Simulation summary

* Y4SnPTe2 (P2/m), neutral Sn vacancy, 32-atom cell, from the pure elements: HSE06 (remark: doubtful: it includes the strain energy of another functional's geometry) defect formation energy 2.54 eV
* tetragonal MgScPd6 (P4/mmm), neutral magnesium vacancy, 32-atom host supercell, chemical potentials taken from the elemental phases: HSE06 (remark: doubtful: it includes the strain energy of another functional's geometry) defect formation energy 3.49 eV
* tetragonal LaZr8 (I4/mmm), neutral zirconium vacancy (next to 2 La and 10 Zr), Zr-rich case, periodic cell with 27 atoms: r2SCAN defect formation energy 1.37 eV
* tetragonal LaRu2GeP (I4mm), neutral germanium antisite on the ruthenium site, 25-atom host supercell, chemical potentials taken from the elemental phases: r2SCAN-L (remark: doubtful: it includes the strain energy of another functional's geometry) defect formation energy 2.87 eV
* Ga8Se5S3 (P3m1), neutral Se vacancy (site 4 of 5), 48-atom cell, from the pure elements: r2SCAN+D3(BJ) defect formation energy 3.02 eV
* In7P4As2Sb (Cm), neutral In vacancy (site 6 of 7), 42-atom cell, from the pure elements: r2SCAN+D3(BJ) defect formation energy 4.46 eV
* tetragonal SrMg2In9 (P4/mmm), neutral magnesium antisite on the indium site (site 4 of 4), 24-atom host supercell, chemical potentials taken from the elemental phases: r2SCAN defect formation energy -0.11 eV
* orthorhombic In3Ga3P4As2 (Pmm2), neutral indium vacancy (next to 4 P), 24-atom host supercell, chemical potentials taken from the elemental phases: LDA (remark: doubtful: it includes the strain energy of another functional's geometry) defect formation energy 4.36 eV
* monoclinic Ga8N3P3Sb2 (Pm), neutral gallium antisite on the antimony site (site 1 of 2), 32-atom host supercell, chemical potentials taken from the elemental phases: LDA (remark: doubtful: it includes the strain energy of another functional's geometry) defect formation energy 0.50 eV
* trigonal Sn2GeS3Se3 (P3m1), neutral germanium antisite on the tin site (site 2 of 2), 36-atom host supercell, chemical potentials taken from the elemental phases: r2SCAN+D3(BJ)-ATM+SOC (remark: doubtful: it includes the strain energy of another functional's geometry) defect formation energy 0.83 eV
* monoclinic CdHg5STe5 (Cm), neutral tellurium antisite on the mercury site (site 5 of 5), 36-atom host supercell, chemical potentials taken from the elemental phases: HSE06 (remark: doubtful: it includes the strain energy of another functional's geometry) defect formation energy 1.90 eV
* orthorhombic Pd3Cu13 (Amm2), neutral boron at an interstitial site, Pd-rich case, periodic cell with 32 atoms: SCAN+rVV10 (remark: doubtful: it includes the strain energy of another functional's geometry) defect formation energy 0.63 eV